Calculated properties

G0W0 from r²SCAN predicts that ordered LaHf₀.₅Ti₀.₅O₂N (space group Pc, monoclinic) (start: r²SCAN) has a lowest direct r2SCAN+G0W0 bandgap of 3.67 eV and a smallest vertical gap minus band gap by single-shot GW on r2SCAN orbitals of 0.08 eV.
G0W0 from r²SCAN gives Al1 As3 Cd1 Si1 (space group C222₁, orthorhombic) (start: r²SCAN) a lowest direct r2SCAN+G0W0 bandgap of 2.20 eV and a smallest vertical gap minus band gap by single-shot GW on r2SCAN orbitals of 0.07 eV.